DFT results

| Compound | Symmetry | Case | Functional | Remark | Result |
|---|---|---|---|---|---|
| Hf3Zr3TaN8 | R-3m | neutral V_Zr, supercell size: 30 atoms | HSE | - | density of states within about 0.4 eV of the Fermi level 0.163 states/eV per atom |
| In2Te3 | P-3m1 | - | r²SCAN+D3(BJ) | - | density of states within about 0.4 eV of the Fermi level 0.419 states/eV per atom |
| double perovskite Ba2NiOsO6 | - | S_O, substitution level 1/24 | HSE | doubtful: the cells may be in different spin or electronic states, so their differences needn't come from the stated change | density of states within about 0.4 eV of the Fermi level 0.075 states/eV per atom |
| CaYS2 | P63/mmc | - | HSE | - | density of states within about 0.4 eV of the Fermi level 0.299 states/eV per atom |
| BaPtBi | P-6m2 | La substituting for Ba, 1 in 8 | GGA-PBEsol | - | density of states within about 0.4 eV of the Fermi level 0.587 states/eV per atom |
| La2Pd3Zn6 | P-62m | - | r²SCAN | - | density of states within about 0.4 eV of the Fermi level 0.477 states/eV per atom |
| MgPt6Al | P4/mmm | neutral Mg-on-Pt antisite (next to 4 Al and 8 Pt), 32-atom cell | HSE | - | density of states within about 0.4 eV of the Fermi level 0.499 states/eV per atom |
| Sr4Zn3Si | Pmm2 | neutral Zn vacancy (site 3 of 3), 32-atom cell | r²SCAN | - | density of states within about 0.4 eV of the Fermi level 0.701 states/eV per atom |
| ZnVAlO4 | Imma | neutral vanadium-on-Zn antisite defect, supercell size: 28 atoms | r²SCAN | - | density of states within about 0.4 eV of the Fermi level 0.191 states/eV per atom; spin polarisation near the Fermi level 100 %; net spin moment of the cell 11 μB; largest spin moment on one atom 1.836 μB |
| W2Al5 | P4/mbm | neutral V_Al (site 2 of 2), supercell size: 42 atoms | HSE | doubtful: a label or description may not fit the structure that was computed | density of states within about 0.4 eV of the Fermi level 0.362 states/eV per atom |
| ordered CaAuP0.5Sb0.5 | P3m1 | - | r²SCAN+SOC | doubtful | density of states within about 0.4 eV of the Fermi level 0.226 states/eV per atom |
| In4B4P2Sb5As | Fmm2 | - | GGA-PBEsol | - | density of states within about 0.4 eV of the Fermi level 0.138 states/eV per atom; energy of mixing from In2B2PSb3 and In2B2PAs3 in the P-4m2 structure -0.499 meV/atom |
| MnCoNi6 | C2/m | - | LDA | - | density of states within about 0.4 eV of the Fermi level 1.467 states/eV per atom; spin polarisation near the Fermi level -30.34 %; largest spin moment on one atom 2.986 μB |
| Hf4SeS | P-6m2 | - | r²SCAN | - | density of states within about 0.4 eV of the Fermi level 0.442 states/eV per atom |
| Ta5AlSi2 | I4/mcm | - | r²SCAN | - | density of states within about 0.4 eV of the Fermi level 0.258 states/eV per atom |
| CeRu2Ge2 | I4/mmm | neutral Ge_Ru, supercell size: 25 atoms | GGA-PBEsol | - | density of states within about 0.4 eV of the Fermi level 1.692 states/eV per atom; spin polarisation near the Fermi level 27.30 %; net spin moment of the cell 1.952 μB; largest spin moment on one atom 0.373 μB |
| rhombohedral Bi | R-3m | - | PBEsol+SOC | doubtful | density of states within about 0.4 eV of the Fermi level 0.211 states/eV per atom |
| CdZrBi | P4/nmm | - | r²SCAN | - | density of states within about 0.4 eV of the Fermi level 0.463 states/eV per atom |
| Ti8Pd2CoCu | C2/m | - | GGA-PBEsol | doubtful: it relaxed to a cell whose proportions differ from the given one's by over 8% | density of states within about 0.4 eV of the Fermi level 0.822 states/eV per atom; energy of mixing from Ti4PdCu and Ti4PdCo in the Cmmm structure 5.937 meV/atom |
| Sr2Au3CuGa4 | C222 | Hg_Ga (site 1 of 3), substitution level 1/12 | r²SCAN | - | density of states within about 0.4 eV of the Fermi level 0.412 states/eV per atom |
| Ni6InSb | P-6m2 | neutral Sb_Ni (site 1 of 2), supercell size: 24 atoms | r²SCAN+rVV10 | - | density of states within about 0.4 eV of the Fermi level 0.692 states/eV per atom |
| Pt2CuAl | P4/mmm | Ge_Cu, substitution level 1/8 | r²SCAN+D3(BJ)-ATM | - | density of states within about 0.4 eV of the Fermi level 0.221 states/eV per atom |
| MgInVCl6 | P312 | neutral Vac_Cl, supercell size: 27 atoms | r²SCAN | - | density of states within about 0.4 eV of the Fermi level 0.202 states/eV per atom; spin polarisation near the Fermi level 99.04 %; net spin moment of the cell 7 μB; largest spin moment on one atom 2.166 μB |
| BaInP | Pnma | - | r²SCAN+D3(BJ)+SOC | - | density of states within about 0.4 eV of the Fermi level 0.170 states/eV per atom |